At the r2SCAN+SOC level, SrMgAuGe2 (I-4m2) shows a density of states N(E) averaged over approximately EF ± 0.4 eV of 0.225 states/eV per atom.
According to SOGGA11, Co4Ni2Pt3 (C2/m) has a density of states N(E) averaged over approximately EF ± 0.4 eV of 1.217 states/eV per atom, a spin polarisation of the electronic states near the Fermi level of -62.72 %, a highest spin moment of any atom of 1.840 μ_B and an enthalpy of mixing ΔH_mix from the P3̄m1 end members Ni₂Pt and Co₂Pt of -4.538 meV per atom.
According to r2SCAN+D3(BJ)-ATM, tetragonal Ti₄Ta₄SeS₃ (I4mm) has a density of states N(E) averaged over approximately EF ± 0.4 eV of 0.510 states/eV per atom and an enthalpy of mixing ΔH_mix from the P4/nmm end members TiTaSe and TiTaS of 2.956 meV per atom.
At the r2SCAN+rVV10 level, trigonal Ta₂Nb₂S₇Se (P3m1) shows a density of states N(E) averaged over approximately EF ± 0.4 eV of 0.496 states/eV per atom.
At the MVS level, trigonal Ge₄S₅Te₃ (P3m1) shows a density of states N(E) averaged over approximately EF ± 0.4 eV of 0.357 states/eV per atom.
According to r2SCAN+rVV10, trigonal Mo₃SnS₇Te (P3m1) (+1% uniaxial strain along [1-100]) has a density of states N(E) averaged over approximately EF ± 0.4 eV of 0.085 states/eV per atom.
According to TPSS, orthorhombic Ni₃RhAl₆ (Amm2) has a density of states N(E) averaged over approximately EF ± 0.4 eV of 0.348 states/eV per atom.
At the r2SCAN+D3(BJ)-ATM level, cubic NbTa₂ (Fd3̄m) shows a density of states N(E) averaged over approximately EF ± 0.4 eV of 1.119 states/eV per atom.